When a Zn atom (bonded to 4 O; 3.67 Å from the defect) at an O vacancy with one H 2.2 Å away (charge -1; as H on metal; the missing O was bonded to 1 Ga and 3 Zn; the metals nearest to the vacant site are Ga at 1.5 Å, Zn at 1.7 Å, Zn at 1.8 Å, Zn at 2.0 Å and Ga at 3.3 Å) in amorphous oxide of Ga and Zn in the atomic ratio 1:1 is calculated with HSE06 on r2SCAN geometries (remark: such values missed their lab check; a learned potential made the glass; metals trap two of the electrons; the sign means little, as η is near 1), the ⁶⁷Zn quadrupole coupling constant (C_Q) is -21.3 MHz.
We ran DFT-r2SCAN on an O atom (bonded to 3 In; 3.95 Å from the defect) at an O vacancy holding one H (charge -1; as H on metal; the missing O was bonded to 2 In and 1 Zn; nearest metals In at 1.4 Å, In at 2.0 Å, Zn at 3.1 Å, Zn at 3.2 Å and In at 3.7 Å) in amorphous oxide of In and Zn in the atomic ratio 2:1 (remark: such values missed their lab check; a learned potential made the glass; metals trap two of the electrons, and in HSE06 such forms are almost never as stable as charge +1; includes a lasting rearrangement of the glass) and found that its C_Q (e²qQ/h) of ¹⁷O is 3.19 MHz and its quadrupole asymmetry parameter η is 0.76.
When the reaction O-H* + Si2Cl6 → O-Si(SiCl3)Cl2* + HCl (first ligand exchange; SiCl3 = trichlorosilyl) on α-quartz SiO2(10-10) with 7.6 vicinal silanols per nm² (1.31 nm² cell) is calculated with HSE06-D3(BJ)//r2SCAN+rVV10 (remark: r2SCAN+rVV10 missed its lab check on barriers), the E(TS) − E(adsorbed reactants) is 0.69 eV, the energy of the activated complex with the isolated reactants taken as zero is 0.05 eV, the activation barrier for the reverse reaction, starting from the adsorbed products is 0.47 eV and the overall barrier Eb (biggest climb from any state to a downstream state, up to and including desorption) is 0.69 eV.
We ran rev-vdW-DF2 on the reaction Si2H6* → SiH3SiH2* + H* on Si-terminated CoSi2(111) precovered with 2.7 Me-amd per nm² (1.49 nm² cell, Me-amd: N,N'-dimethylacetamidinate) (remark: this method missed its lab check on clean surfaces' barriers; the layer rearranges into a lower form than its reference; the layer rearranges into a higher form than its reference, and a lower one may exist; the layer has a lower arrangement that the search missed) and found that its Ea,rev (from separately adsorbed products) is 1.21 eV.
When (CH3)3CNH2* → (CH3)3CNH* + H* on ethylbenzene-precovered Mo(110) (1.7 molecules/nm²) (1.75 nm² cell, PhEt: ethylbenzene) is calculated with harmonic transition-state theory on r2SCAN+rVV10//rev-vdW-DF2 (remark: the same calculation in rev-vdW-DF2 missed its lab check on clean surfaces' barriers; the barrier may be too high, as the path starts above the reactants' lowest state; the layer rearranges into a higher form than its reference, and a lower one may exist; the search may have missed a lower arrangement of the layer; may be too fast, as any rise to the separated fragments isn't counted), the log10(kf/s⁻¹) at 200 °C is 5.0, the log10(kf/s⁻¹) at 300 °C is 6.4 and the log10(kf/s⁻¹) at 400 °C is 7.4.
We ran PBE0-D3(BJ) on r2SCAN+rVV10 geometries on the reaction Si-O + H2 → Si-H + H-O of one molecule with one Si-O bond in amorphous Si4O5N2 (lowest found in a search over such bonds) (remark: the same calculation in r2SCAN+rVV10 missed its lab check on reaction energies; a learned potential made the glass) and found that its energy change on reaction, starting from the free gas and the gas-free glass (negative when favoured) is -0.34 eV.
We ran transition-state theory on r2SCAN+rVV10 on the reaction Si-O + H2S → Si-SH + H-O of one molecule with one Si-O bond in H-containing amorphous SiOCN (11 at.% H, simulated as Si40O40N18C10H14) (at one 1.61 Å bond picked as typical, with the attacked Si bonded to 2 O, 1 N and 1 C, and the leaving O to 2 Si at an angle of 152° to the bond) (remark: not checked against measurements; the glass is a bond-switching model; the attacked bond doesn't fully break; no tunnelling or back reaction) and found that its decadic logarithm of the kinetic prefactor in s⁻¹ with the zero-point vibrational term at 900 °C is 12.4.
We ran DFT-r2SCAN on a pair made of O-site N and a La monovacancy (N_O–V_La) in hexagonal lanthanum sesquioxide (P-3m1) (charge +4, at a 4-fold site of O, C1 symmetry, local vibrational mode: the 5th highest of 6, mostly of atoms other than the defect's N) (remark: its lab check passed, but had no case like this) and found that its isotopic shift in harmonic frequency on replacing the defect's ¹⁴N with ¹⁵N is -2.0 cm^-1.
When N absorbed interstitially just under the Al-terminated Al3Ta(110) surface (the most weakly bound atom of an adsorbed layer of 4.3 N atoms/nm² (3 per cell), with the others left on the surface, most stable site 2.15 to 5 Å deep) is calculated with rev-vdW-DF2, the largest atomic displacement in the host lattice caused by all the cell's nitrogen atoms together is 0.34 Å and the total host strain energy E_strain from all N atoms in the cell is 1.21 eV.
When V_O in amorphous In-Ga-Zn-O (In:Ga:Zn = 4:1:1 at. ratio) is calculated with DD-PBE0 (remark: a learned potential made the glass; not checked against measurements), the inter-sample standard deviation of the long-range activation barrier for migration from the deepest site, charge state +2 is 0.18 eV.
When the first intermediate (IM1) of the aqueous Sn(OH)3-OSn(OH)3 + H3PO4 reaction (Sn–O cleavage, SnO2 cluster model) (1 further explicit water, etchant at 1 mol/L, a path on which the metal first binds the new group; at this point: with the bond whole and a new group other than water on the metal) is calculated with ωB97M-V/SMD//B3LYP-D4, the Wiberg bond index of the Sn–O bond to the leaving group is 0.68, the IAO atomic charge at the Sn centre is 1.98 e and the partial charge on the leaving oxygen from intrinsic atomic orbital analysis is -1.04 e.
When an O atom (neighbours Ga at 1.87 Å (which has 4 O), Ga at 1.94 Å (3 O), In at 2.21 Å (6 O); 3.27 Å from the defect) at an O vacancy (charge 0; the missing O was bonded to 2 In and 2 Ga; nearest metals Ga at 1.5 Å, Ga at 1.7 Å, In at 2.5 Å, In at 2.7 Å and In at 3.6 Å) in amorphous oxide of In and Ga in the atomic ratio 3:1 (1 eV broadening, energy scale calibrated to ZnO's measured peak) is calculated with r2SCAN with a full core hole (remark: such values missed their lab check; a learned potential made the glass), the O K-edge onset energy (σ = 0.25 Mb) is 532.15 eV, the center of gravity of the O K-edge absorption from 528 to 548 eV is 538.55 eV, the 1st peak energy in O K-XANES (of 4 peaks) is 534.2 eV, the O K-edge absorption peak energy (2nd of 4 peaks) is 537.4 eV, the O K-edge absorption peak energy (3rd of 4 peaks) is 540.4 eV and the E_peak (O K-edge XAS, peak 4 of 4) is 545.0 eV.
We ran rev-vdW-DF2 on the elementary step SiH3Cl* → SiH2Cl* + H* on the Ir-precovered (19.1 per nm²) Si-terminated IrSi(011) surface, axes b < a < c (1.57 nm² cell) (remark: this method missed its lab check on clean surfaces' barriers; an adsorbed state may be short-lived; the saddle is mainly another motion than the bond's breaking) and found that its Ea,rev (from separately adsorbed products) is 2.03 eV.
When an added F atom (bonded to 1 Si at 1.57 Å; 3.0 Å into the amorphous Si2N2O from the interface) at a Si dangling bond (backed by two N and one O) with added F (charge 0; 3.2 Å into the amorphous Si2N2O from the interface) in a stack of Si2N2O/Si(001) is calculated with DFT-HSE06 (remark: one small model of the interface), the ground-state intrinsic atomic orbital (IAO) charge on the fluorine atom is -0.53 e.
When a pair made of Si-site vanadium and a H interstitial in 4H-carborundum (4H polytype, charge -1, spin 1/2, on the hexagonal site of Si, about Cs symmetry, nucleus: Si with 4 C at 1.87 to 1.92 Å and 1 H at 1.92 Å, 2.98 Å from the atom with the most spin, mean of 2 alike) is calculated with DFT-HSE06 (remark: a mean over unlike nuclei or directions; the isotropic part lacks core polarization), the ²⁹Si isotropic hyperfine coupling constant is -25.8 MHz and the ²⁹Si anisotropic hyperfine parameter b (with A∥ = a + 2b) is -1.45 MHz.
When Sb at an Nb site in a-Ni60Nb40 (mean over sites) is calculated with RPBE on r2SCAN geometries (remark: not checked against measurements; a learned potential made the glass; only 2 sites gave a value), the substitutional energy with respect to bulk antimony and bulk niobium is 0.06 eV.